{"formula": "near-interfacial V_O in an amorphous HfO2/SiO2 bilayer, both layers amorphous", "case": "5.4 Å into the amorphous SiO2 from interface 1, total charge 0, reaction: Si-Si + H2 → Si-H + H-Si", "xc": "r2SCAN+rVV10", "remark": "one path at one site in one model; not checked against measurements", "energy of the initial state relative to the neutral site alone and H2 in the gas [eV]": -0.12, "energy of the transition state relative to the neutral site alone and H2 in the gas [eV]": 3.15}